r2SCAN predicts that tetragonal ScTiNi4Al2 in P4/mmm (lattice fixed to that of ScTiCu4Al2) has an intrinsic resistivity at 300 K of 36.2 μΩ-cm.
r2SCAN predicts that tetragonal Ga2AlP3 in I-4m2 (at 1.5 GPa) has an a-axis lattice constant of 3.839 Å, a lattice parameter c of 16.27 Å, a density ρ of 3.593 g/cm^3, a mean nearest-neighbour (NN) spacing of 2.349 Å, a smallest first-neighbour distance of aluminum of 2.350 Å and a d_max from Al to its first coordination shell of 2.350 Å.
MACE-MPA-0 (machine-learned potential) predicts that orthorhombic hafnium germanate (HfGeO4) in Cmmm ((001) plane strained biaxially by +3%, remaining dimensions unchanged) has a strain energy of 23.35 meV/atom and an average in-plane normal stress (+ tensile, − compressive) of 10.30 GPa.
LDA predicts that Al7As5Sb2 in I-4m2 has a directional harmonic mean hole mass ⟨1/m_h*⟩⁻¹ of 0.227 m_e.
PBEsol0 predicts that orthorhombic Cu2CdSiSe2Te2 in Fmm2 has a computed smallest direct gap of 1.847 eV.
PBEsol predicts that B2Al2P3Sb in R3m has a computed bandgap energy of 0.00 eV.
PET-MAD-S 1.6 (machine-learned potential) gives beta-hafnium molybdate ((001)-plane biaxial strain: -2%) a strain energy of 6.851 meV/atom and an average in-plane normal stress (+ tensile, − compressive) of -4.431 GPa.
PBEsol gives cubic TaPtCuZn in F-43m (remark: without LO-TO splitting) a highest Γ-point phonon frequency of 175 cm⁻¹.